tetragonal SrMg2As2 (space group I4/mmm, No. 139) was studied in HSE, where its theoretical least direct gap equals 1.74 eV.
hexagonal HfBe5 (space group P6/mmm, No. 191) was studied in r²SCAN, where its plasma energy in r2SCAN equals 3.84 eV, its resistivity at 300 K of a square wire 8 nm wide in r2SCAN equals 50.8 μΩ cm, its phonon-limited resistivity at 77 K by Ziman's formula in r2SCAN equals 3.31 μΩ cm, its rise of the phonon-limited resistivity with temperature at 300 K in r2SCAN equals 0.44 % per K, its Drude lifetime of the electrons at 300 K equals 12.4 fs and its ratio of the highest to the lowest resistivity by direction in r2SCAN equals 1.01.